{"formula": "w-BAs", "case": "p-type conduction", "xc": "r²SCAN+SOC", "Seebeck coefficient at 600 K (doping 1e+18 per cm³) [μV/K]": 480, "Seebeck coefficient at 600 K (doping 1e+19 per cm³) [μV/K]": 290, "Seebeck coefficient at 600 K (doping 1e+20 per cm³) [μV/K]": 136}
{"formula": "HgInPSe", "sg": "R3m", "case": "electrons", "xc": "HSE06+SOC", "Seebeck coefficient at 600 K (doping 1e+18 per cm³) [μV/K]": -228, "Seebeck coefficient at 600 K (doping 1e+19 per cm³) [μV/K]": -89}
{"formula": "Ba3In2WO9", "sg": "P-3m1", "case": "electrons", "xc": "r²SCAN+SOC", "Seebeck coefficient at 600 K (doping 1e+18 per cm³) [μV/K]": -799, "Seebeck coefficient at 600 K (doping 1e+19 per cm³) [μV/K]": -600, "Seebeck coefficient at 600 K (doping 1e+20 per cm³) [μV/K]": -402, "Seebeck coefficient at 600 K (doping 1e+21 per cm³) [μV/K]": -199}
{"formula": "ZrNiGe", "sg": "Pnma", "case": "conduction electrons", "xc": "r²SCAN+SOC", "remark": "The undoped crystal's own electrons and holes change the coefficient by 10 μV/K or more up to 10²¹ per cm³ at 300 K, up to 10²¹ at 600 K and up to 10²¹ at 900 K, and the second set's often at heavier doping and lower temperature too. Those values hang on the overlap, and on giving electrons and holes the same relaxation time. HSE06 gives these bands no gap", "Seebeck coefficient at 600 K (doping 1e+18 per cm³) [μV/K]": -53, "Seebeck coefficient at 600 K (doping 1e+19 per cm³) [μV/K]": -54, "Seebeck coefficient at 600 K (doping 1e+20 per cm³) [μV/K]": -59, "Seebeck coefficient at 600 K (doping 1e+21 per cm³) [μV/K]": -81}